DFT results

| Formula | Symmetry | System | Functional | Remark | Dissolution energy neglecting zero-point vibrations [eV] | Heat of solution with zero-point correction [eV] |
|---|---|---|---|---|---|---|
| O₂Ru | P4₂/mnm, tetragonal | interstitial phosphorus atom, stablest site, P surrounded by 3 O atoms, host Ru shifted off lattice sites, P extracted from PH₃ with H₂ evolved | r2SCAN meta-GGA | not checked against measurements; run without spin, though r2SCAN would give the crystal moments | -0.13 | -0.25 |